{"compound": "Sc3Ru2Ni", "space_group": "P4/mmm", "system": "Zn substituting for Ni, 1 in 4", "method": "r2SCAN+rVV10", "substitution energy [eV]": 0.19}
{"compound": "Rh3S8", "space_group": "R-3", "system": "Se substituting for S (4-fold site), 1 in 24", "method": "PET-MAD-S 1.6 (machine-learned potential)", "substitution energy [eV]": 0.19}
{"compound": "Cd₄MgTe₅", "space_group": "No. 160", "system": "sulfur substituting for tellurium (site 5 of 5), 1 in 20", "method": "PBEsol", "substitution energy [eV]": -0.45}
{"compound": "BrCl₃W", "space_group": "No. 12", "system": "selenium substituting for bromine, 1 in 6", "method": "r2SCAN+D3(BJ)", "remark": "doubtful: it includes the strain energy of another functional's geometry", "substitution energy [eV]": 1.18}
{"compound": "AlGaNSb", "space_group": "No. 9", "system": "carbon substituting for nitrogen, 1 in 8", "method": "r2SCAN+D4", "remark": "doubtful: it includes the strain energy of another functional's geometry", "substitution energy [eV]": 2.34}
{"compound": "ZrMo2O8", "space_group": "C2/m", "system": "W substituting for Mo, 1 in 8", "method": "rVV10", "remark": "doubtful: the cells may differ in a second way, such as a distortion that only some of them made, so their differences needn't come from the stated change", "substitution energy [eV]": -0.61}
{"compound": "B₂Fe₃Zr", "space_group": "No. 191", "system": "gallium substituting for boron, 1 in 12", "method": "PBEsol", "substitution energy [eV]": 1.44}
{"compound": "MoSi2-type PdTi₂", "system": "tungsten substituting for titanium, 1 in 18", "method": "r2SCAN", "remark": "doubtful", "substitution energy [eV]": 1.30}